{"compound": "cubic MnTlCl3", "method": "DFT-PBE", "mass density [g/cm^3]": 4.75, "E_compound − E_competing phases [meV atom⁻¹]": 11, "E_coh [eV per atom]": 3.13, "lab value": "MnTlCl3 (phase not stated): density = 4.76 g/cm³ (immersion in toluene)"}